DFT results

crystal; symmetry; system; functional; remark; formation energy (E_F = E_g/2) [eV]
monoclinic ZrS3 (zirconium trisulfide); P21/m, #11; O(S), Wyck. 2e, frac. coords 0.74 0.25 0.45, defect's lowest-energy growth limit; r²SCAN+rVV10 with HSE06 band edges; -; 1.29
monoclinic SbAs3Se6; P21/m, #11; As(Sb), under the most favorable growth conditions for the defect; r²SCAN+rVV10 with HSE06 band edges; further charges may be stable; 0.03
tetragonal AgCuInGaTe4; I-4, #82; substitutional vanadium on the copper site, under the most favorable growth conditions for the defect; r²SCAN+rVV10 with HSE06 band edges; -; 1.27
zinc-blende beryllium sulfide; -; V(S), under the most favorable growth conditions for the defect; r²SCAN with HSE06 band edges; -; 2.61